DFT results

Compound & Space group & Method & Result & measured \\
\hline
In$_{3}$Na$_{4}$I$_{13}$ & R3m, No. 160 & PBE & theoretical density 2.11 g/cm^3; E$_{hull}$ (compound itself excluded from the hull) 21 meV atom⁻¹; cohesive energy of the solid 2.24 eV per atom & - \\
LiSrGaP2 & P21/c & PBE & atomic volume 21.4 Å3/atom & - \\
Sn$_{2}$AuLi$_{2}$ & I4$_{1}$/amd, No. 141 & r2SCAN & theoretical density 7.18 g/cm^3; E$_{hull}$ (compound itself excluded from the hull) -32 meV atom⁻¹; cohesive energy of the solid 3.09 eV per atom; DOS(E$_{F}$) 0.27 per eV per atom & - \\
InIr$_{2}$La$_{2}$ & P4/mbm, No. 127 & r2SCAN & theoretical density 10.84 g/cm^3; cohesive energy of the solid 5.61 eV per atom; DOS(E$_{F}$) 0.454 per eV per atom & - \\
Y2(OH)3F3 & P-6 & evGW0 & calculated energy band gap 8.97 eV & - \\
alpha-cesium chloride & - & G0W0@r2SCAN & minimum direct G0W0 band gap (r2SCAN starting point) 8.40 eV; direct QP gap minus fundamental QP gap (G_0W_0 from r2SCAN) 0.00 eV & band gap = 8.3 eV \\
Li5AuSb2 & R-3m & r2SCAN+rVV10 & atomic volume 20.2 Å3/atom & - \\
CsScCr2S5 & C2/m & PBE & atomic volume 21.3 Å3/atom & - \\